Calculated properties

formula & space group & case & functional & remark & result \\
\hline
adsorbate-free Si(001)-(2x1) & - & band of the antisymmetric Si-C stretch of C bonded to four Si (mixed with the rock of SiH3 bonded to Si; rock of SiH2 bonded to C and Si; the lower in wavenumber of 2 such; one mode per cell) at the reacting site after the step Si2H6(g) → Si2H5* + H* (at the two atoms of one dimer (bare Si and bare C)), slab model with a cell area of 2.4 nm² & r2SCAN+rVV10 & the product may have lower forms; less sure, as it couples to atoms that were held & harmonic vibrational wavenumber ν̃ 527 cm^-1; harmonic band position after H → D exchange 424 cm^-1 \\
GaN & - & pair made of a boron-for-gallium substitution and an oxygen-for-nitrogen substitution (B_{Ga}–O_{N}), charge +1, Cs symmetry, local vibrational mode: the 9th highest of 10, in a phonon gap & r²SCAN & its lab check passed, but had no case like this & ω_harm 414 cm^-1; harmonic local-mode frequency with boron-10 substituted for the defect's boron-11 atom 418 cm^-1 \\
(101) surface of α-cristobalite SiO2 with 4.9 Q³ silanols/nm² & - & band of the O-H stretch of weakly hydrogen-bonded OH bonded to Si (the higher in wavenumber of 2 such; 2 modes per cell) at the reacting site before the step O-SiMe3* + Si2Cl6 → O-Si(SiCl3)Cl2* + SiMe3Cl (earlier: SiMe3(NMe2) binds at O-H and loses NMe2 as HNMe2; SiCl3 = trichlorosilyl), slab model with a cell area of 1.6 nm² & r2SCAN+rVV10 & such values missed their lab check in r2SCAN+rVV10 & harmonic band position averaged over modes with intensities as weights 3751 cm^-1; harmonic band position after H → D exchange 2732 cm^-1 \\
wurtzite AlN & P63mc & Li on Al's site next to Si on Al's site, charge 0, C1 symmetry, local vibrational mode: the 2nd highest of 2, mainly a stretch of N-Li, in a phonon gap & HSE06 at r2SCAN's lattice & its lab check passed, but had no case like this & ω_harm 608 cm^-1 \\
H-passivated Ge(100)-2×1 surface made up of H–Ge–Ge–H dimers & - & band of the N-C stretch of CH2 bonded to C and N (mixed with the N-C stretch of CH3 bonded to N; the higher in wavenumber of 2 such; one mode per cell) at the reacting site after the step Ge-H* + Hf(NEtMe)4 → Ge-NEtMe* + HfH(NEtMe)3, slab model with a cell area of 1.3 nm² & rev-vdW-DF2 & the product may have lower forms & harmonic vibrational wavenumber ν̃ 1152 cm^-1 \\
(0001)-oriented β-Si3N4 with 6.0 NH2 and 6.0 NH surface species per nm² & - & band of the bend of NH bonded to two Si (the 3rd highest in wavenumber of 3 such; one mode per cell) at the reacting site after the step N-H* + Si(nPr)Cl3 → N-Si(nPr)Cl2* + HCl, slab model with a cell area of 1.5 nm² & r2SCAN+rVV10 & such values missed their lab check in r2SCAN+rVV10; the product may have lower forms & harmonic vibrational wavenumber ν̃ 921 cm^-1; harmonic band position after H → D exchange 664 cm^-1 \\
hydroxylated (0001) surface of α-Al2O3 at a bridging OH coverage of 15.3 nm⁻² & - & band of the symmetric Si-C stretch of CH3 bonded to Si (one mode per cell) at the reacting site after the step O-H* + SiMe3Cl → O-SiMe3* + HCl, slab model with a cell area of 1.4 nm² & HSE06-D3(BJ) & such values missed their lab check in r2SCAN+rVV10; the product may have lower forms; less sure, as it couples to atoms that were held & harmonic vibrational wavenumber ν̃ 649 cm^-1 \\
4H-SiC & P63mc & pair made of a phosphorus-for-silicon substitution and oxygen in an interstitial position (P_{Si}–O_{i}), 4H polytype, charge -1, Cs symmetry, local vibrational mode: the 4th highest of 5, mostly of atoms other than the defect's O and P, in a phonon gap & r²SCAN & its lab check passed, but had no case like this & ω_harm 657 cm^-1; ω_harm (one ¹²C → ¹³C, 1.88 Å from defect P) 645 cm^-1 \\
H-terminated Si0.5Ge0.5(100)-(2×1) (one H per dimer atom) & - & band of the antisymmetric Si-C stretch of CH3 bonded to Si (mixed with the rock of CH3 bonded to Si; 2 modes per cell) at the reacting site after the step Si-H* + SiMe3(NMe2) → Si-SiMe3* + HNMe2, slab model with a cell area of 1.2 nm² & r2SCAN+rVV10 & one random arrangement of the alloy; the product may have lower forms & harmonic band position averaged over modes with intensities as weights 693 cm^-1; harmonic band position after H → D exchange 546 cm^-1 \\
2H-WSe2 & - & pair made of a nitrogen-for-selenium substitution and a rhenium-for-tungsten substitution (N_{Se}–Re_{W}), 2H polytype, at the measured lattice, charge 0, Cs symmetry, local vibrational mode: the 3rd highest of 4, mainly a stretch of Re-N & r²SCAN & - & ω_harm 557 cm^-1; harmonic wavenumber after ¹⁴N → ¹⁵N isotopic substitution at the defect N atom 539 cm^-1 \\
C-type Y2O3 & - & pair made of a nitrogen-for-oxygen substitution and a silicon-for-yttrium substitution (N_{O}–Si_{Y}), charge +2, C1 symmetry, local vibrational mode: the highest of 5, shared by the defect's Si and N & r²SCAN & its lab check passed, but had no case like this & ω_harm 870 cm^-1; harmonic LVM frequency ω with ³⁰Si instead of ²⁸Si as the defect Si atom 861 cm^-1; harmonic wavenumber after ¹⁴N → ¹⁵N isotopic substitution at the defect N atom 854 cm^-1; harmonic LVM frequency with one ¹⁶O located 1.67 Å from the defect Si replaced by ¹⁸O 869 cm^-1 \\
pristine Ru(0001) slab & - & band of the skeletal bend at C bonded to Ni and O (mixed with the skeletal bend at Ni bonded to three C and three Ru; 2 modes per cell) at the reacting site after the step Ni(CO)4 → Ni(CO)3* + CO*, slab model with a cell area of 1.0 nm² & r2SCAN+rVV10 & such values missed their lab check in r2SCAN+rVV10; the product may have lower forms & harmonic band position averaged over modes with intensities as weights 370 cm^-1 \\
HfO2 & Pca21 & N on O's site next to Si on Hf's site, charge +1, at a 3-fold site of O, C1 symmetry, local vibrational mode: the 2nd highest of 3, mainly a stretch of O-Si & HSE06 at r2SCAN's lattice & its lab check passed, but had no case like this & ω_harm 879 cm^-1 \\
amorphous InGaZnO4 with 6.9 OH/nm² & - & band of the wag of SiH2 bonded to two O (mixed with the antisymmetric Si-O stretch of O bonded to Ga and Si; one mode per cell) at the reacting site after the step O-H* + O-SiH2(NEt2)* → (O)2SiH2* + HNEt2 (earlier: SiH2(NEt2)2 binds at O-H and loses NEt2 as HNEt2), slab model with a cell area of 1.2 nm² & GGA-PBEsol & such values missed their lab check in r2SCAN+rVV10; one small patch, and a learned potential made the glass; the product may have lower forms & harmonic vibrational wavenumber ν̃ 890 cm^-1 \\
GaAs(110) passivated with one OH group on every outermost Ga and one H atom on every outermost As & - & band of the bend of OH bonded to Ga (5 modes per cell) at the reacting site before the step O-H* + MoO2Cl2 → O-MoO2Cl* + HCl, slab model with a cell area of 1.4 nm² & GGA-PBEsol & - & harmonic band position averaged over modes with intensities as weights 842 cm^-1 \\
rutile GeO2 & P42/mnm & pair made of an aluminum-for-germanium substitution and hydrogen in an interstitial position (Al_{Ge}–H_{i}), charge 0, C1 symmetry, local vibrational mode: the highest of 4, mainly a stretch of O-H & r²SCAN & - & ω_harm 3391 cm^-1; wavenumber ν̃ in the harmonic approximation for ²H on the defect's H site 2468 cm^-1; harmonic LVM frequency with one ¹⁶O located 0.98 Å from the defect H replaced by ¹⁸O 3380 cm^-1 \\